DFT results

[MS-PBEl] Ba2Pd4As2BiSb (Cmcm, #63) (remark: doubtful: it includes the strain energy of another functional's geometry): mixing enthalpy with respect to I4/mmm BaPd2AsSb and I4/mmm BaPd2AsBi = 2.131 meV per atom